With r²SCAN+rVV10, we obtain for bcc V(110)/cubic Cs2GeF6(111) (remark: this method failed a lab check: work of separation) an interfacial work of separation of 0.177 J/m2.
With r²SCAN+rVV10, we obtain for cubic MgS(100)/tetragonal LiOH(001) an interfacial work of separation of 0.339 J/m2, a shortest film–substrate distance of 2.08 angstrom and an interfacial dipole energy of 2.96 eV.
Calculations on orthorhombic AlGaN2(110) [wurtzite (10-10)]/trigonal CaMg2N2(0001), coincidence cell 2 with r²SCAN+rVV10 yield an interfacial work of separation of 1.69 J/m2, a shortest film–substrate distance of 1.90 angstrom and an interfacial dipole energy of 1.81 eV.
With r²SCAN+rVV10, we obtain for hexagonal Mg(10-11)/tetragonal MnO2(110) (remark: this method failed a lab check: work of separation) an interfacial work of separation of 4.31 J/m2.
With r²SCAN+rVV10, we obtain for cubic NaBr(100)/cubic Xe(100) an interfacial work of separation of 0.143 J/m2, a shortest film–substrate distance of 3.57 angstrom and an interfacial dipole energy of 0.302 eV.
With r²SCAN+rVV10, we obtain for Pnnm PtO2(010) on F-43m ZnTe(110) an interfacial work of separation of 1.22 J/m2, a shortest film–substrate distance of 1.93 angstrom and an interfacial dipole energy of 2.22 eV.
Calculations on rhombohedral Ge4As2Te7(0001)/rhombohedral Ga2O3(0001) with r²SCAN+rVV10 yield an interfacial work of separation of 0.510 J/m2, a shortest film–substrate distance of 2.85 angstrom and an interfacial dipole energy of -1.10 eV.
Calculations on Fm-3m TmN(100) on P3221 SiO2(01-11) with r²SCAN+rVV10 yield an interfacial work of separation of 1.69 J/m2, a shortest film–substrate distance of 1.71 angstrom and an interfacial dipole energy of -1.67 eV.
With r²SCAN+rVV10, we obtain for rock-salt MgO(100)/hexagonal Li3As(10-11) an interfacial work of separation of 0.876 J/m2, a shortest film–substrate distance of 1.90 angstrom and an interfacial dipole energy of -0.111 eV.
With r²SCAN+rVV10, we obtain for Fd-3m Ag2MoO4(110) on P-4m2 InGaSb2(100) [zincblende (110)] an interfacial work of separation of 0.985 J/m2, a shortest film–substrate distance of 1.89 angstrom and an interfacial dipole energy of -0.0244 eV.
With r²SCAN+rVV10, we obtain for orthorhombic CsS(011)/hexagonal InGaO3(0001) an interfacial work of separation of 0.384 J/m2, a shortest film–substrate distance of 3.01 angstrom and an interfacial dipole energy of -3.09 eV.
Calculations on LiYF4(112) (scheelite structure) with a Sn(100) overlayer with r²SCAN+rVV10 (remark: this method failed a lab check: a work of adhesion's change between two substrates) yield an interfacial work of separation of 0.290 J/m2, a work of adhesion (lesser of the work of separation and twice the metal surface energy) of 0.292 J/m2 and an equilibrium wetting angle θeq of 121 °.
Calculations on cubic GaAs(111)B/InSe(0001) (P6_3/mmc) with r²SCAN+rVV10 yield an interfacial work of separation of 0.342 J/m2, a shortest film–substrate distance of 2.53 angstrom and an interfacial dipole energy of 0.553 eV.
With r²SCAN+rVV10, we obtain for cubic Ca3SnO(100)/tetragonal NaMgAs(001) an interfacial work of separation of 0.962 J/m2, a shortest film–substrate distance of 2.20 angstrom and an interfacial dipole energy of -0.0817 eV.
Calculations on P63mc BeO(11-20) on P3221 SiO2(01-11) with r²SCAN+rVV10 yield an interfacial work of separation of 0.907 J/m2, a shortest film–substrate distance of 1.48 angstrom and an interfacial dipole energy of -0.967 eV.
Calculations on monoclinic As2Te3(100)/tetragonal BaTiO3(100) with r²SCAN+rVV10 yield an interfacial work of separation of 0.305 J/m2, a shortest film–substrate distance of 2.86 angstrom and an interfacial dipole energy of -0.523 eV.